Simulation summary

LiCuS (space group F-43m) was studied in r2SCAN+D3(BJ), where its lowest zone-center optical phonon frequency (negative if imaginary) equals 168.0 cm^-1 and its average electronic part of the relative permittivity equals 6.473.